Simulation summary

With LDA, we obtain for the (11-20) surface of Sc3InN4 in R-3m (8.1 Å film) a conduction band minimum below the vacuum level of 3.60 eV.
When CdGeP2 (chalcopyrite, I-42d) is measured, the electron affinity is 3.98 eV. Calculations on the (110) surface of chalcopyrite CdGeP2 in I-42d (6.1 Å film) with PBEsol yield a conduction band minimum below the vacuum level of 4.89 eV.
With PW91, we obtain for the (010) surface plane of ordered Ga0.5Al0.5P in #26 (6.7 Å film) a conduction band minimum below the vacuum level of 3.78 eV.
Measurements on Bi2Te3 (R-3m) find an electron affinity of 5.2 eV. Calculations on a sheet of Bi2Te3 in R-3m (2 layers) with HSE06@PBE yield a conduction band minimum below the vacuum level of 4.24 eV.
Calculations on the (110) surface of chalcopyrite MgSiN2 in I-42d (4.9 Å film) with AM05 (remark: doubtful) yield a conduction band minimum below the vacuum level of 3.40 eV.
With PBE, we obtain for the (001) surface plane of paratellurite (TeO2) (9.3 Å film) a conduction band minimum below the vacuum level of 2.42 eV.
With SCAN, we obtain for a neutral H vacancy in a sheet of LiOH (24-atom cell) (remark: doubtful) a conduction band minimum below the vacuum level of 3.68 eV.
With PBE, we obtain for the (11-20) surface of AuCuI2 in P3m1 (4.4 Å film) a conduction band minimum below the vacuum level of 3.29 eV.
With SCAN, we obtain for the (11-20) surface plane of GaTlPAs in #160 (6.2 Å film) a conduction band minimum below the vacuum level of 4.66 eV.
Calculations on a sheet of HfTiS4 in P2/m (1 layer) with HSE06 yield a conduction band minimum below the vacuum level of 5.39 eV.
With PBE, we obtain for an ultrathin sheet of ZrSSe in #186 (2 layers) (remark: doubtful) a conduction band minimum below the vacuum level of 5.62 eV.
Experimentally, WO3 (P21/c) has an electron affinity of 6.4 eV. Calculations on the (100) surface plane of tetragonal WO3 in #130 (13.2 Å film) with PBEsol yield a conduction band minimum below the vacuum level of 7.55 eV.